Q: What does SevenNet-0+D3(BJ) (machine-learned potential) give for neutral antisite Ga on the Te sublattice (GaTe) (site 6 of 6) in a sheet of InGa$_{2}$Te$_{3}$ (vs. pure elements, 36 atoms/cell)?
A: The defect formation energy is 1.56 eV.

Q: What does optPBE-vdW give for the neutral Au vacancy (VAu) (site 2 of 4) in Au$_{4}$AgCu$_{2}$Sn$_{5}$ (space group P3m1) (vs. pure elements, 36 atoms/cell) (remark: doubtful: it includes the strain energy of another functional's geometry)?
A: The defect formation energy is 0.18 eV.